Simulation summary

formula & symmetry & system & functional & remark & result \\
\hline
SnZrHfSe$_6$ & #156 & cell parameters taken from HfZrTiSe$_6$ & hybrid DFT (HSE06) & doubtful: the step to a band edge, which was taken from another method's bands, may not hold here & theoretical E$_g$ (direct) 1.373 eV \\
SiCO$_4$ & #4 & +2.4% biaxial strain in (010), no Poisson relaxation & DFT (r2SCAN) & - & strain-induced change in total energy 5.804 meV atom⁻¹; average in-plane stress (σ$_{xx}$ + σ$_{yy}$)/2 (tensile > 0) 4.131 GPa \\
PdIn & Pm-3m & - & SevenNet-l3i5 (machine-learned potential) & - & v$_L$ (polycrystal) 3.507 km s⁻¹; shear sound speed (polycrystalline) 0.851 km s⁻¹; θ$_D$ from elastic constants 110.1 K \\
sigma-AlTa$_2$ & #136 & under 10 GPa & revTPSS & - & average DOS within approximately ±0.4 eV of the Fermi level 0.600 states/eV per atom \\
AlIn$_4$N$_3$As$_2$ & #160 & - & DFT-PBE & - & volume 19.5 A^3/atom \\
NiCu2 & I4/mmm & - & DFT-PBE & doubtful & average DOS within approximately ±0.2 eV of the Fermi level 0.634 states/eV per atom \\
Bi4PO4I & C2/m & - & DFT (r2SCAN) & - & formation enthalpy -0.89 eV per atom \\
ZrSiC$_2$ & #186 & - & DFT (LDA) & - & average electron effective mass 0.48 m_0 \\
Ga$_3$InO$_6$ & #8 & - & GFN1-xTB (tight binding) & - & volume 12.5 A^3/atom \\
Fe2Mn & I4/mmm & - & WC & doubtful & total magnetic moment per atom 0.68 μ_B/atom \\
FeBi$_2$ScO$_6$ & #146 & - & DFT-PBEsol & - & directionally averaged hole effective mass (harmonic mean) 3.490 m_0; largest local spin magnetic moment μ$_{spin}$ 3.938 Bohr magnetons \\
1T-hafnium disulfide & - & biaxial ε$_∥$ = +0.8%, (0001) plane & DFT (LDA) & - & volume 21.0 A^3/atom \\